{"compound": "frohbergite (FeTe2)", "system": "at a pressure of 1.5 GPa", "method": "hybrid DFT (HSE06)", "computed energy gap [eV]": 1.11, "experiment": "FeTe2 (Pnnm) at ambient pressure: band gap = 0.92 eV (thermal gap)"}
{"compound": "Ti2RuZn", "space_group": "P4/mmm", "system": "+2% axial strain in the [001] direction", "method": "M06-SX", "computed energy gap [eV]": 0.00}